DFT results

With ωB97X-D3(BJ), we obtain for gaseous Mo(N(CH3)2)Cp(CO)2 a total dipole moment of 3.92 D.